Computed values

LaTaO4 (I41/a) (at 20 GPa) was studied in r2SCAN, where its a equals 5.236 Å, its c-axis lattice parameter equals 10.79 Å, its D_calc equals 8.616 g/cc and its average nearest-neighbor distance equals 1.956 Å. Within PBEsol, TaNbAu8Ag2 (#123) is found to have an a of 2.891 Å, a c-axis lattice parameter of 24.27 Å, a D_calc of 16.91 g/cc and an average nearest-neighbor distance of 2.852 Å. Within r2SCAN+D3(BJ), AgAuS2 (#12) is found to have an a of 7.541 Å, a cell parameter along the b axis of 3.520 Å, a c-axis lattice parameter of 6.575 Å, a D_calc of 7.656 g/cc, an average nearest-neighbor distance of 2.390 Å and a conventional unit-cell parameter β of 113.5 °. CrRu2Ir6 (C2/m) (-0.8% biaxial strain in the (001) plane) was studied in r2SCAN, where its a equals 13.94 Å, its cell parameter along the b axis equals 2.685 Å, its c-axis lattice parameter equals 6.745 Å, its D_calc equals 19.05 g/cc, its average nearest-neighbor distance equals 2.625 Å and its minimum distance from Ru to its nearest neighbors equals 2.607 Å. Within r2SCAN+rVV10, B4N2PSb (Cm) is found to have an a of 13.34 Å, a cell parameter along the b axis of 2.666 Å, a c-axis lattice parameter of 5.348 Å, a D_calc of 4.082 g/cc, an average nearest-neighbor distance of 1.643 Å and a conventional unit-cell parameter β of 106.6 °. Within r2SCAN+rVV10, Si6C5Sn (#156) (1.5 GPa) is found to have an a of 2.928 Å, a c-axis lattice parameter of 20.14 Å, a D_calc of 3.856 g/cc, an average nearest-neighbor distance of 1.912 Å, a minimum distance from Sn to its nearest neighbors of 2.689 Å and a d_max from Sn to its first coordination shell of 2.928 Å. Within r2SCAN, Fe3Zn (#166) (spin polarization neglected) is found to have an a of 2.468 Å, a c-axis lattice parameter of 24.32 Å, a D_calc of 9.042 g/cc and an average nearest-neighbor distance of 2.397 Å. Within r2SCAN, RuNi2Cu2 (#44) is found to have an a of 2.516 Å, a cell parameter along the b axis of 3.641 Å, a c-axis lattice parameter of 12.62 Å, a D_calc of 9.927 g/cc and an average nearest-neighbor distance of 2.477 Å. Within r2SCAN, Sn4Ge4SeSTe6 (#2) (+1.2% (001) biaxial strain) is found to have an a of 7.531 Å, a cell parameter along the b axis of 8.647 Å, a c-axis lattice parameter of 8.602 Å, a D_calc of 5.957 g/cc, an average nearest-neighbor distance of 2.891 Å and a minimum distance from S to its nearest neighbors of 2.851 Å. Within PBEsol, Si3C2Ge (Cm) is found to have an a of 17.38 Å, a cell parameter along the b axis of 3.233 Å, a c-axis lattice parameter of 5.910 Å, a D_calc of 3.808 g/cc, an average nearest-neighbor distance of 1.971 Å and a conventional unit-cell parameter β of 108.2 °. Within r2SCAN, InGa4N2As3 (#160) is found to have an a of 3.748 Å, a c-axis lattice parameter of 46.77 Å, a D_calc of 5.659 g/cc and an average nearest-neighbor distance of 2.221 Å. WFeB2 (#62) (uniaxial strain ∥ [001]: +1%) was studied in r2SCAN, where its a equals 5.209 Å, its cell parameter along the b axis equals 3.175 Å, its c-axis lattice parameter equals 8.877 Å, its D_calc equals 11.82 g/cc, its average nearest-neighbor distance equals 1.975 Å and its minimum distance from Fe to its nearest neighbors equals 2.016 Å. Sn2Ge2Si3 (#160) (+1.6% (0001) biaxial strain) was studied in r2SCAN, where its a equals 4.189 Å, its c-axis lattice parameter equals 70.36 Å, its D_calc equals 4.351 g/cc, its average nearest-neighbor distance equals 2.471 Å, its minimum distance from Ge to its nearest neighbors equals 2.389 Å and its d_max from Ge to its first coordination shell equals 2.641 Å. Hf2V3Cu (R-3m) was studied in r2SCAN, where its a equals 5.017 Å, its c-axis lattice parameter equals 13.02 Å, its D_calc equals 10.06 g/cc and its average nearest-neighbor distance equals 2.670 Å. ZrSnSe2S2 (#81) (4.5 GPa) was studied in r2SCAN, where its a equals 5.362 Å, its c-axis lattice parameter equals 10.79 Å, its D_calc equals 4.625 g/cc, its average nearest-neighbor distance equals 2.446 Å, its minimum distance from Se to its nearest neighbors equals 2.519 Å and its d_max from Se to its first coordination shell equals 2.519 Å. Within r2SCAN, In7GaP2As6 (Pmm2) (-1% biaxial strain in the (001) plane) is found to have an a of 4.202 Å, a cell parameter along the b axis of 8.407 Å, a c-axis lattice parameter of 12.13 Å, a D_calc of 5.367 g/cc, an average nearest-neighbor distance of 2.550 Å and a minimum distance from As to its nearest neighbors of 2.469 Å.